Task: estimate the r²SCAN ΔSCF on r²SCAN+rVV10 geometries result for a surface Zn atom (bonded to 3 O, and to N of the adsorbate; 0.7 Å below the adsorbate-free surface's top heavy atom) beside the adsorbed product of the step O-H* + Zr(NMe2)4 → O-Zr(NMe2)3* + HNMe2 on hydroxylated (0001) surface of wurtzite ZnO with 5.6 bridging OH groups per nm² (adsorbed at a surface density of 0.92 × 10¹⁴ per cm²) (remark: its lab check passed, but had no case like this; the slab has an unscreened polarization field; the product may have lower forms).
Answer: core-hole screening contribution to the Zn 2p3/2 BE shift relative to the substrate signal 0.30 eV